With PBEsol, we obtain for monoclinic indium gallium aluminum nitride InGa₂Al₂N₅ (space group Cm) (+1.6% uniaxial strain along [001]) a theoretical band gap of 1.51 eV.

With PBE, we obtain for TaMo3N4 (space group R-3m) a density of 10.49 g/cm³, a mean distance to the nearest neighbour of 2.174 Å, a lattice constant a of 3.075 Å, a lattice constant c of 30.43 Å and a mean distance from the Mo site to its 6 nearest neighbours of 2.190 Å.

Calculations on tetragonal Mn-Co-Pd-Fe compound MnCoPd₃Fe₃ (space group P4̄m2) with SevenNet-l3i5 (machine-learned potential) yield an energy of formation of -0.05 eV/atom.

With WC, we obtain for rhombohedral Li-Co-Zn-In compound Li₄CoZnIn₂ (space group R3m) (+1.6% biaxial strain in the (10-10) plane) a volume of 15.7 Å³/atom.

Calculations on calcite (calcium carbonate) (+1.6% biaxial strain in the (0001) plane, other dimensions held) with r2SCAN+D4 yield a mean electron mass of 1.73 m_e.

Calculations on RbZnMnF6 (space group Imma) with PBE+U yield a largest spin moment on one atom of 3.820 μB.

With PBE0, we obtain for monoclinic TiSiN₂O (space group Cc) (at 8 GPa) a theoretical smallest direct gap of 4.986 eV.

Calculations on LiSbS2 (space group P3m1) with MACE-MPA-0 (machine-learned potential) yield a volume of 26.6 Å³/atom.